We ran MACE-MPA-0 (machine-learned potential) on Ta3AlC2 MAX phase and found that its E_form is -0.61 eV per atom.
We ran DFT (PBEsol) on rock-salt ZrN ((001)-plane biaxial strain: +2.4%, cell clamped out of plane) and found that its lowest zone-center optical phonon frequency (negative if imaginary) is 434.3 cm⁻¹.